Simulation summary

Formula, Space group, Functional, Result
Cu2CdSiTeSe3, Cm, "the study of doping limits (r²SCAN+rVV10, against HSE06's band edges)", p-type doping limit above the VBM 0.02 eV; n-type doping limit below the CBM 0.68 eV
monoclinic LaAsP4, "P21/m, #11", DFT (r2SCAN), average volume per atom 23.1 Å^3/atom
rhombohedral RbSbTe2, "R-3m, #166", r²SCAN+rVV10, density 5.21 g/cm^3; energy relative to competing phases -4 meV per atom; cohesion energy 2.76 eV atom⁻¹
tetragonal Ta5Be2As, "I4/mcm, #140", DFT (r2SCAN), bulk modulus 210 GPa